bare TiN(100) versus amorphous SiO2 with 4.1 OH per nm², initial uptake of HfCl4 after the inhibitor butanethiol (100 Pa; a full layer wherever it stays), precursor partial pressure 10 Pa
functional: transition-state theory on r²SCAN+rVV10 (no better than guessing on published processes)
remark: this method missed its lab check on sticking probabilities; first steps on ideal surfaces, not a film's selectivity; one patch of a glass that a learned potential made; the slab has a lower form; this approach missed its lab check on selectivity; uptake on TiN(100) is rough
orders of magnitude in uptake-rate ratio, TiN(100) over SiO2, at 150 °C: -31.6
orders of magnitude in uptake-rate ratio, TiN(100) over SiO2, at 250 °C: -26.5
orders of magnitude in uptake-rate ratio, TiN(100) over SiO2, at 350 °C: -23.0